First-principles data

1. fluorinated (10-10)-oriented wurtzite ZnO, fluorine areal density 11.9×10¹⁴ cm⁻², reaction Zn* + 2 F* + 2 CH3SH(g) → Zn vacancy + Zn(SCH3)2(g) + 2 HF(g) at a top Zn atom (originally bonded to 4 F and 1 O), lateral cell area of 1.34 nm²: rev-vdW-DF2//r2SCAN+rVV10 (remark: r2SCAN+rVV10 missed its lab check on which materials etch; the surface is metastable, as it has a lower form) ΔE<sub>rxn</sub> per atom removed (overall reaction) 1.83 eV
2. LaF<sub>3</sub>(s) [P-3c1], etch reaction LaF3(s) + H2(g) → LaHF2(g) + HF(g): r2SCAN+rVV10 ΔE<sub>rxn</sub> per atom removed (overall reaction) 7.08 eV